Calculated properties

Within DFT-PBEsol, Ti3Ni4Ge2Si2 in Immm (-2% biaxial strain in the (001) plane) is found to have a volume of 13 Å³ per atom. palladium manganese nickel sulfide (Pd₆MnNiS₈) in P2/m, monoclinic (+0.5% axial strain in the [100] direction) was studied in BEEF-vdW, where its density of states within about 0.4 eV of the Fermi energy equals 0.294 states/eV per atom, its degree of spin polarisation around EF equals -20.54 % and its highest spin moment of any atom equals 3.723 μ_B. Within DFT-PBEsol, hafnium molybdenum nitride (Hf₄MoN₄) in I4/m, tetragonal (lattice fixed to that of Hf₄ZrN₄) is found to have an elastic stiffness c33 of 532.0 GPa, an elastic stiffness c44 of 121.7 GPa, a Poisson's ratio (Hill) of 0.234, a longitudinal sound speed in the polycrystalline material of 5.482 km/s, a transverse elastic wave velocity in the polycrystal of 3.231 km/s and a Debye temperature derived from elastic moduli of 456.3 K. the Y-Co-Sn compound Y₄Co₂Sn₅ in C2/m, monoclinic ((010) plane strained biaxially by -0.5%) was studied in DFT-HSE06, where its density of states within about 0.4 eV of the Fermi energy equals 0.426 states/eV per atom, its strain energy per atom equals 0.508 meV/atom and its average in-plane stress (σxx + σyy)/2 (tensile > 0) equals -0.778 GPa.